A Mg_Y center in beta-Y2Si2O7 was studied in r²SCAN with HSE06 band edges (remark: further charges may be stable), where its emission width at 300 K (electron capture at charge 0) equals 0.81 eV.
A S_i center in ZnAl2S4 [Fd-3m] (under the most favorable growth conditions for the defect) was studied in r²SCAN with HSE06 band edges, where its formation energy with Fermi level at valence band top (charge -2) equals 9.95 eV.
A Na_i center in NaPrTe2 [Fd-3m] was studied in DD-RSH-CAM (remark: 4f levels left out), where its transition level above valence band (+1/0) equals 1.84 eV and its transition level below conduction band (+1/0) equals 0.02 eV.
Within r²SCAN+rVV10 with HSE06 band edges, a Li_Mg center in K2Mg2AsP [P4mm] (remark: further charges may be stable) is found to have a transition level above valence band (0/-1) of 0.25 eV and a transition level below conduction band (0/-1) of 2.02 eV.